{"formula": "TS2 for cleavage of the Si–N bond of the SiCN model cluster Si(CH2SiH3)(OH)2-NHSiH3 by H3PO4 in water", "case": "3 further explicit waters, etchant at 1 mol/L, associative path; at this point: Si-N breaks", "xc": "B3LYP-D4/C-PCM", "r(Si–N_leaving) [Å]": 2.324, "imaginary-mode frequency ν_i (magnitude) [cm⁻¹]": 80}
{"formula": "Mo(NH)Cl* dissociation to Mo(NH)* and Cl* on the Mo/N termination of β-Mo2N(001)", "xc": "r2SCAN+rVV10//rev-vdW-DF2", "remark": "the same calculation in rev-vdW-DF2 missed its lab check; the top lies below the separated reactants or products", "forward barrier E_a,fwd, referenced to the adsorbed reactant [eV]": 0.94}
{"formula": "Si0.5Ge0.5(100)-(2×1), with one H on each dimer atom", "case": "N atom (in C2H6N; bonded to 2 C, and to Si of the surface) of reacted Sn(NMe2)4 (split into C6H18N3Sn (on Ge) and C2H6N (on Si)), coverage 0.82 per nm²", "xc": "HSE06 ΔSCF on r2SCAN+rVV10 geometries", "remark": "its lab check passed, but had no case like this; one random arrangement of the alloy; other products may be lower", "N 1s binding energy (referenced to the vacuum level of the adsorbate-free surface, calibrated to one measured line) [eV]": 402.78}
{"formula": "aqueous conversion of [Ce(C6H5O2)(H2O)7]²⁺ (capped square antiprismatic, doublet, ligand bound by 1 phenolic O and 1 phenolic OH, protonated at coordinated phenolic O) to [Ce(C6H5O2)(H2O)8]²⁺ (tricapped trigonal prismatic, doublet, ligand bound by 1 phenolic O, protonated at phenolic O)", "case": "balanced by liquid water; ligand, in any protonation state: catecholate", "xc": "ωB97M-V/SMD//B3LYP-D4 with no outer waters", "remark": "not checked against measurements", "standard Gibbs energy difference (products − reactants) at 25 °C [kJ/mol]": 10.9}
{"formula": "SiClN(CH3)2 on Si/Ti-terminated Ti5Si3(0001)", "xc": "rev-vdW-DF2", "remark": "this method missed its lab check; the program warned about an electronic state; some starts fell apart, so it may be short-lived", "ΔE_form against gas-phase CH4, NH3, SiH4, HCl and H2 [eV]": -1.87}
{"formula": "layered hexagonal (held flat) GaN with Er on 16.7% of the cation sites", "case": "stress-free, one quasi-random Ga40Er8N48 cell", "xc": "r2SCAN+rVV10", "mean Ga charge state from Bader partitioning, positive for electron loss [e]": 1.67, "mean Er charge state from Bader partitioning, positive for electron loss [e]": 1.93, "mean N charge state from Bader partitioning, positive for electron loss [e]": -1.71}
{"formula": "gas-phase reaction e + SnH(OH)3 → OH⁺ + SnH(OH)2 + 2e", "xc": "CCSD(T)//ωB97X-D3(BJ)", "remark": "not checked against measurements", "thermochemical onset at 0 K [eV]": 16.93}
{"formula": "bare amorphous InGaZnO4", "case": "reaction BCl3 → BCl2* + Cl* (dissociative adsorption), 1.16 nm² cell", "xc": "r2SCAN+rVV10", "remark": "one patch of a glass that a learned potential made; charges from the smooth valence density", "total Bader charge of the atoms that came from the gas (with the products adsorbed) [e]": 0.21}
{"formula": "Hf0.5Zr0.5O2:Si (6.25 cat%) in the monoclinic P21/c phase", "case": "stress-free, one quasi-random Hf15Zr15Si2O64 cell", "xc": "HSE06", "remark": "not checked against measurements", "ε_∞ (mean)": 4.31}
{"formula": "α-aluminium oxide", "sg": "R-3c", "case": "Ti_i center", "xc": "r²SCAN", "remark": "the spin is unsure; a lower state may be missing", "number of unpaired electrons (q = 0)": 2, "m_loc(Ti), q = 0, PAW-sphere projection [μ_B]": 1.51}
{"formula": "isolated neutral O–Mo atom pair", "case": "lowest electronic state found, relative to the separate atoms", "xc": "scalar-relativistic r2SCAN", "remark": "not checked against measurements", "interaction energy at a separation of 0.15 Å [eV]": 11010.3, "interaction energy at a separation of 0.2 Å [eV]": 6470.2, "interaction energy at a separation of 0.25 Å [eV]": 4068.5, "interaction energy at a separation of 0.3 Å [eV]": 2659.0, "interaction energy at a separation of 0.35 Å [eV]": 1804.6, "interaction energy at a separation of 0.4 Å [eV]": 1270.2}
{"formula": "B(OH)2-OSi(OH)3 + NH3 reaction in water (B–O cleavage, borosilicate glass cluster model)", "case": "3 further explicit waters, etchant at 1 mol/L, associative path", "xc": "PBE0-D3(BJ)/SMD//B3LYP-D4", "remark": "this method missed its lab check", "ΔG of the product complex vs. separated reactants (25 °C) [kJ/mol]": 10.7}
{"formula": "aqueous-phase reaction of HF2⁻ with SiH2(OH)-SiH(SiH3)2 (Si cluster model) that breaks the Si-Si bond", "case": "3 further explicit waters, etchant at 1 mol/L, associative path", "xc": "r2SCAN-D4/SMD//B3LYP-D4", "remark": "this method missed its lab check; the change with temperature is unreliable", "log10 of the per-bond transition state theory rate in s⁻¹ at 80 °C in 1 M etchant": 4.5}
{"formula": "e⁻ + (CH2SiH3)2 → [CH2SiH3]⁻ + CH2SiH3 (DEA, gas phase)", "case": "parent molecule: 1,4-disilabutane", "xc": "CCSD(T)//ωB97X-D3(BJ)", "remark": "not checked against measurements", "thermochemical onset at 0 K [eV]": 2.50}
{"formula": "formation of Si(CH3)3(OP(O)(OH)2) and H2O from Si(OH)(CH3)3 and H3PO4 in water", "case": "undissociated molecules at 1 mol/L in pure water, no explicit solvent", "xc": "DLPNO-CCSD(T)/CBS//B3LYP-D4 plus ωB97M-V/SMD solvation", "remark": "checked against only a few measurements", "G(products) − G(reactants) at 25 °C [kJ/mol]": -10.9}
{"formula": "amorphous SiO2 film surface with an areal OH density of 4.1/nm²", "case": "reaction O-H* + Hf(NEtMe)4 → O-Hf(NEtMe)3* + HNEtMe (Hf(NEtMe)4 = tetrakis(ethylmethylamido)hafnium) at a full inhibitor layer of butylphosphonic acid (bound by BuPO3H2 + OH* → PC4H10O3* + H2O; 3.4 per nm²), less one molecule per cell,, 1.45 nm² cell, gas at 10 Pa", "xc": "transition-state theory on rev-vdW-DF2//r2SCAN+rVV10", "remark": "not checked against measurements; an unconfirmed saddle; one patch of a glass that a learned potential made; the slab has a lower form; with estimated vibrations", "log10 of the first-order rate constant for reaction of the adsorbed species, in s⁻¹, at 250 °C": 4.0}
{"formula": "gas-phase reaction PH2(nPr) → PH2 + nPr", "xc": "a collision-limit estimate on ωB97M(2)//PBE0-D3(BJ)", "remark": "not checked against measurements", "log10 of the upper-bound first-order rate constant (s⁻¹) in the high-pressure limit at 200 °C": -13.8, "log10 of the upper-bound first-order rate constant (s⁻¹) in the high-pressure limit at 300 °C": -8.0, "log10 of the upper-bound first-order rate constant (s⁻¹) in the high-pressure limit at 400 °C": -4.0}
{"formula": "a parallel bilayer of InSe sliding from AbbA BccB to AbbA CaaC stacking", "case": "under a vertical pressure of 0.5 GPa, sites lettered from the bottom, anions in capitals", "xc": "r2SCAN+rVV10", "remark": "not checked against measurements", "lattice const. (fixed to the 1L value) [Å]": 4.005, "change in the electrostatic potential discontinuity, top-side minus bottom-side vacuum [mV]": 4.9, "switchable 2D sheet polarization (half the size of the change in dipole per area normal to the plane) [pC/m]": 0.022, "interlayer slip barrier [meV per unit cell]": 24.67, "sliding energy barrier per unit area [meV/Å²]": 1.776, "maximum lateral force per unit area during interlayer sliding [MPa]": 385}
{"formula": "amorphous Si2N2O surface terminated with 1.7 NH2, 3.4 OH and 3.4 NH groups per nm²", "case": "reaction N-H* + SiH3Me → N-SiH2Me* + H2 (SiH3Me = methylsilane), 1.18 nm² cell", "xc": "ωB97M-V//r2SCAN+rVV10", "remark": "not checked against measurements; its edge-sharing tetrahedra may be unusually reactive; one patch of a glass that a learned potential made; the slab has a lower form", "ΔE, separated reactants → adsorbed products [eV]": -0.62, "overall energy change of reaction from isolated reactants to isolated products [eV]": -0.56, "product desorption energy [eV]": 0.06}
{"formula": "amorphous In-Ga-Zn-O (In:Ga:Zn = 3:1:1)", "case": "O atom (bonded to 1 In, 1 Ga and 2 Zn; to 1 In, 1 Ga and 1 Zn without the defect; 2.78 Å from the defect) at an O vacancy (charge +2; the missing O was bonded to 2 In and 2 Zn; nearest metals Zn at 2.2 Å, In at 2.4 Å, In at 2.5 Å, Zn at 2.7 Å and Ga at 3.4 Å)", "xc": "r²SCAN", "remark": "not checked against measurements; a learned potential made the glass; without the cell's charged background, about 0.2 eV higher per unit of positive charge; with the core hole its sign may differ", "O 1s binding energy shift in the initial-state approximation, relative to the O mean in the pristine film [eV]": 0.27, "initial-state O 1s core-level shift (CLS) from the same atom's binding energy in the pristine structure [eV]": 0.46}
{"formula": "bixbyite indium sesquioxide", "case": "Bi_In center, on the In site with 6 O neighbours at a mean 2.19 Å, net spin 1 μB at charge +1 and 0 μB at charge 0", "xc": "HSE06", "remark": "the host also self-traps holes; such barriers missed their lab check, and real ones can be far lower", "E_b,p (classical, CC diagram, q = 0 before capture) [eV]": 0.36, "Marcus barrier height for hole trapping at the defect with charge 0 [eV]": 0.34}
{"formula": "amorphous In-Ga-Zn-O (In:Ga:Zn = 10:1:1)", "case": "Ga atom (bonded to 5 O; 2.47 Å from the defect) at an O vacancy holding two H (charge +2; as one H on metal and a hydroxyl; the missing O was bonded to 3 In and 1 Zn; nearest metals In at 1.9 Å, In at 2.3 Å, Zn at 2.6 Å, In at 2.8 Å and In at 3.4 Å)", "xc": "HSE06 on r2SCAN geometries", "remark": "such values missed their lab check; a learned potential made the glass", "C_Q(⁷¹Ga) [MHz]": -14.7}
{"formula": "a free-standing (010) film of 6 cation layers cut from monoclinic (P21/c) Hf0.5Zr0.5O2", "case": "Hf and Zr in alternate planes, with 2 HF taken up on each face per 27 Å² cell", "xc": "r2SCAN+rVV10", "remark": "the same calculation in HSE06 missed its lab check; sensitive to the arrangement of H; the k-mesh can miss a band edge", "ionization energy from the bulk VBM averaged over both surfaces [eV]": 7.58}
{"formula": "gaseous SiH2(NEt2)2", "case": "name: bis(diethylamino)silane (BDEAS)", "xc": "ωB97M-V without VV10//ωB97X-D3(BJ)", "μ [D]": 1.07}
{"formula": "Ge–Ge bond scission by aqueous HF2⁻ in Ge(GeH3)(SiH3)(OH)-GeH3 (SiGe cluster model)", "case": "3 further explicit waters, etchant at 1 mol/L, direct path with no adduct", "xc": "ωB97M-V/SMD//B3LYP-D4", "remark": "this method missed its lab check; ωB97M-V's barriers for Ge and SiGe are far above those from measured etch rates", "Δ‡G at 25 °C (greatest increase from the reactants or any preceding local minimum) [kJ/mol]": 137.2, "log10 of the per-bond transition state theory rate in s⁻¹ at 25 °C in 1 M etchant": -11.2, "log10 of the dilute-limit bimolecular TST rate constant per bond in M⁻¹ s⁻¹ at 25 °C": -11.2}
{"formula": "zb-GaN:Mg,Ta with Mg on 25% and Ta on 12.5% of cation sites", "case": "stress-free, one quasi-random Ga30Mg12Ta6N48 cell", "xc": "PBEsol", "remark": "the same calculation in HSE06 missed its lab check", "calculated energy band gap (counting any defect levels) [eV]": 1.27}
{"formula": "MoO2(acac)2/N2O thermal ALD process for Mo on Mo(110)", "case": "doses: 10 Pa for 2 s then 100 Pa for 10 s, with 5 s purges, acac: acetylacetonate", "xc": "a mean-field microkinetic model on r2SCAN+rVV10//rev-vdW-DF2 (worse than guessing on published processes)", "remark": "this model missed its lab check; the model has no sink for the precursor's carbon, so any that stays limits growth; saturation is unsure, as dense layers rebuild the surface; no growth of Mo, with solid C favoured; that may be false, as this functional puts deposition too far uphill", "net Mo GPC at 100 °C [atoms/nm²]": 0.00, "net Mo GPC at 300 °C [atoms/nm²]": 0.00}
{"formula": "TiN(111), with a full layer of O in the places of the next N, and H on one O in three", "case": "etch step *Ti + *OH + HCl(g) → *Ti-Cl + H2O(g) (HCl turning OH into H2O), 0.93 nm² cell", "xc": "RPBE//r2SCAN+rVV10", "remark": "not checked against measurements; a surface atom is also pulled from its site", "ΔE_r from isolated reactants to desorbed products [eV]": 1.26, "reaction energy with products still adsorbed, relative to the separated reactants [eV]": 1.08}
{"formula": "CF3CO adsorbed on Rh(211)", "xc": "rev-vdW-DF2", "remark": "this method missed its lab check", "ΔE_form (ref. H2O(g), CH4(g), HF(g), H2(g)) [eV]": 3.46}
{"formula": "the gas-phase dissociation CS⁻ → C + S⁻", "xc": "ωB97M-V//ωB97X-D3(BJ)", "remark": "not checked against measurements", "ΔE of dissociation at 0 K [eV]": 5.29}
{"formula": "aq. Br2 oxidation of In(OH)2(H2O)-NH2 (In-N bond, InN cluster model)", "case": "3 further explicit waters, etchant at 1 mol/L, multistep oxidation", "xc": "ωB97M-V/C-PCM//B3LYP-D4", "remark": "this method missed its lab check; no saddle was found, so a constrained structure stands in for it; in ωB97M-V/SMD it lies below a neighboring minimum, so is no barrier from that side; includes the metal's uptake of water; the metal may hold too few waters", "free energy of the second transition state (Br–Br bond breaking) with respect to the isolated reactants at 25 °C [kJ/mol]": -18.7}
{"formula": "gaseous GaCl2(OCH2CF3)", "case": "name: dichloro(2,2,2-trifluoroethoxo)gallium", "xc": "ωB97M-V without VV10//ωB97X-D3(BJ)", "μ [D]": 1.90}